Task: estimate the DFT (PBE) result for tetragonal lanthanum carbide(100) surface in #139 (slab thickness = 3.9 Å).
Answer: D(E) averaged from about 0.2 eV below to about 0.2 eV above E_F 0.329 states/eV per atom

Q: What does DFT (PBEsol) give for rhombohedral CrTaC2 in #166?
A: The D(E) averaged from about 0.2 eV below to about 0.2 eV above E_F is 0.550 states/eV per atom, the ⟨v_F⟩ is 3.537 10⁵ m/s, the DOS spin polarization near E_F is 32.58 % and the largest single-site spin moment (m_max) is 1.514 μB.

Task: estimate the DFT (PBEsol) result for B2 TiRu(110) surface in #221 (slab thickness = 10.8 Å).
Answer: D(E) averaged from about 0.2 eV below to about 0.2 eV above E_F 0.678 states/eV per atom

Task: estimate the PW91 result for a (110)-oriented film of ordered Ta0.5Nb0.5C (approx. thickness: 11 Å, orientation: {100} (parent cubic basis), substitution: W for outermost Nb) (remark: doubtful).
Answer: D(E) averaged from about 0.2 eV below to about 0.2 eV above E_F 0.354 states/eV per atom